Computed values

initially bare TiN(100), after adsorbing 8.4 O per nm², 0.71 nm² cell
functional: r2SCAN+rVV10
remark: a rebuilt layer, which a real surface needn't reach; from a provisional projection; the slab may be too thin
average Ti-N back-bond ICOHP before surface modification (bonds that stay intact, surface Ti that receives 2 added O): -3.39 eV
mean ICOHP of remaining titanium–nitrogen back bonds after the modification at surface Ti attached to 2 added O: -4.98 eV

AlN(10-10), with one OH on each top Al and one H on each top N, after adsorbing 6.5 HCl per nm², lateral cell area of 0.93 nm²
functional: r2SCAN+rVV10
remark: a rebuilt layer, which a real surface needn't reach; from a provisional projection; the starting surface has a lower form
average Al-N back-bond ICOHP before surface modification (bonds that stay intact, surface Al that receives 1 added Cl): -5.44 eV
mean ICOHP of remaining aluminum–nitrogen back bonds after the modification at surface Al attached to 1 added Cl: -5.41 eV

β-Si3N4(0001) with 6.0 NH2 and 6.0 NH per nm², after replacing 2.0 NH2 per nm² by Br, 1.50 nm² cell
functional: r2SCAN+rVV10
remark: from a provisional projection
average Si-N back-bond ICOHP before surface modification (bonds that stay intact, surface Si that receives 1 added Br): -8.21 eV
mean ICOHP of remaining silicon–nitrogen back bonds after the modification at surface Si attached to 1 added Br: -8.29 eV

OH/H2O-terminated GaN(0001) (3:1, one ligand on every top Ga) after HF adsorption at 3.8 nm⁻², lateral cell area of 1.05 nm²
functional: r2SCAN+rVV10
remark: a rebuilt layer, which a real surface needn't reach; from a provisional projection; the polar slab has an unscreened field; the starting surface has a lower form
average Ga-N back-bond ICOHP before surface modification (bonds that stay intact, surface Ga that receives 1 added F): -5.63 eV
mean ICOHP of remaining gallium–nitrogen back bonds after the modification at surface Ga attached to 1 added F: -5.83 eV

O/c-TaN(100) (cubic phase) with 20.8 O atoms nm⁻² adsorbed on the originally clean surface, lateral cell area of 0.77 nm²
functional: r2SCAN+rVV10
remark: a rebuilt layer, which a real surface needn't reach; from a provisional projection; r2SCAN+rVV10's magnetism here may be an artefact; the slab may be too thin; the starting surface has a lower form
average Ta-N back-bond ICOHP before surface modification (bonds that stay intact, surface Ta that receives 1 added O): -3.91 eV
mean ICOHP of remaining tantalum–nitrogen back bonds after the modification at surface Ta attached to 1 added O: -4.02 eV